Simulation summary

Formula; System; Functional; Remark; Result
gas-phase ion-pair formation e⁻ + TiCp2Cl → TiCpCl⁺ + Cp⁻ + e⁻; -; r2SCAN-D4//ωB97X-D3(BJ); not checked against measurements; 0 K thermochemical threshold energy 8.65 eV
non-crystalline In–Ga–Zn oxide with [In]:[Ga]:[Zn] = 4:2:3; "O atom (neighbours Zn at 2.02 Å (which has 5 O), In at 2.09 Å (4 O), In at 2.32 Å (5 O), In at 2.33 Å (5 O); 2.53 Å from the defect) at an O vacancy (charge +2; the missing O was bonded to 1 In, 1 Ga and 1 Zn; nearest metals Zn at 2.1 Å, Ga at 2.4 Å, In at 2.5 Å, In at 3.0 Å and Zn at 3.0 Å)"; LAK on r2SCAN geometries; "such values missed their lab check; a learned potential made the glass"; "C_Q (e²qQ/h) of ¹⁷O -3.50 MHz; asymmetry η_Q of the quadrupole coupling tensor 0.45"
Hf(NEtMe)4 adsorbed on bare AlN(10-10); associative (non-dissociative) adsorption at 0.59 nm⁻²; RPBE-D3//r2SCAN+rVV10; "not checked against measurements; partly dissociated, with a bond stretched by over 18%; at best metastable, as a reacted form is lower in r2SCAN+rVV10"; adsorbate binding energy E_b (more negative = stronger binding) -4.93 eV
ion-pair dissociation of gaseous SrBr into Sr⁺ and Br⁻ by electron impact; -; CCSD(T)//ωB97X-D3(BJ); not checked against measurements; 0 K thermochemical threshold energy 5.97 eV
isolated neutral Mg–Xe diatomic system; lowest state found, referenced to the free atoms; scalar-relativistic PBE0; not checked against measurements; "interaction energy at a separation of 3 Å 0.402 eV; interaction energy at a separation of 3.25 Å 0.209 eV; interaction energy at a separation of 3.5 Å 0.101 eV; interaction energy at a separation of 3.75 Å 0.044 eV; interaction energy at a separation of 4 Å 0.014 eV"
polar Pca2_1 Hf0.5Zr0.5O2(001) slab between the (110) faces of two molybdenum electrodes shorted together; thickness 8 cation layers, ordered alloy, bcc-Mo strained to the film's in-plane lattice, single domain, abrupt interfaces, cubic fluorite as the polarization reference, top interface enriched by 1/6 O per outermost cation, polarization pointing up; LDA on r2SCAN+rVV10 geometries; not checked against measurements; normal component of the electric field within the film (negative if directed against the polarisation) -0.5 MV/cm
a shorted capacitor of tetragonal (P4mm) KNbO3 (001) between Rh-ended RhAl(001) electrodes; 17 cation planes thick, ending in KO, CsCl-type RhAl strained to fit the film, abrupt single-domain model, planes counted from the interface that the polarization points away from; r2SCAN+rVV10; "not checked against measurements; the electrode is strained by up to 5.6%"; "g(E_F) for cation layer 7 4.9e-07 per eV per cation; g(E_F) for cation layer 8 1.1e-05 per eV per cation; g(E_F) for cation layer 9 1.7e-07 per eV per cation; g(E_F) for cation layer 10 1.9e-05 per eV per cation; g(E_F) for cation layer 11 6.9e-07 per eV per cation; g(E_F) for cation layer 12 0.00014 per eV per cation"
atomic I adsorbed on Al/Ni-terminated NiAl(110); -; detailed balance with unit sticking on optB88-vdW//rev-vdW-DF2; the same calculation in rev-vdW-DF2 missed its lab check on binding energies; "desorption rate constant at 200 °C, log10(k/s⁻¹) -14.2; desorption rate constant at 300 °C, log10(k/s⁻¹) -9.3; desorption rate constant at 400 °C, log10(k/s⁻¹) -5.9"